1. BRbSe3 (#14), +1.6% biaxial strain in the (100) plane: r²SCAN directional harmonic mean hole mass ⟨1/m_h*⟩⁻¹ 1.336 mₑ, strain energy per atom 1.853 meV atom⁻¹, avg. in-plane stress (+ = tension) 0.682 GPa
2. Pb4Sb2S5Te2 (R-3m), -2.4% uniaxial strain along [1-100], other dimensions held: vdW-DF-cx (remark: doubtful: the gap is so narrow that the bands may be inverted) directional harmonic mean hole mass ⟨1/m_h*⟩⁻¹ 0.083 mₑ
3. C4GeSi3 (#38): GFN1-xTB (tight binding) calculated min. direct gap 2.167 eV
4. N2Sr (#139): PET-OMAD-S (machine-learned potential) volume per atom 14.7 Å³ per atom